First-principles data

vacuum-separated Hf₀.₅Zr₀.₅O₂ (010) slab containing 6 cation planes and constructed from the non-centrosymmetric orthorhombic structure (space group Pca2_1), c-axis polarization, plane-by-plane Hf/Zr alternation, top and bottom each with 2 × (2 F in place of one O) per 27 Å² cell by r2SCAN+rVV10 (remark: not checked against measurements) -> E(parent bulk) − E(monoclinic P21/c bulk) 38.7 meV per cation
a free-standing (001) film of 6 cation layers cut from polar orthorhombic (Pca21) HfO2, polar axis c, 1×2 cell, with 3 × (F⁻ added on the positive face and O replaced by F on the negative face) per 52 Å² cell by HSE06 on r2SCAN+rVV10 geometries (remark: not checked against measurements) -> E(parent bulk) − E(monoclinic P21/c bulk) 72.4 meV per cation
isolated slab with 8 metal-atom layers built from bulk Fm-3m ZrO₂ in the (110) orientation, before adsorption by one-shot HSE06 on r2SCAN+rVV10 orbitals and geometries (remark: not checked against measurements) -> E(parent bulk) − E(monoclinic P21/c bulk) 174.4 meV per cation